Computed values

| Crystal | Case | Method | Bond length of the newly formed Cl–Si bond in the product state [Å] |
|---|---|---|---|
| crystalline SiO2 in the α-cristobalite form, (101) face, with 4.9 F atoms/nm² | ligand transfer F* + NbCl5 → Cl* + NbFCl4, which hands Cl to a top Si atom (originally bonded to 3 O and 1 F), 1.63 nm² cell | r²SCAN+rVV10 | 2.01 |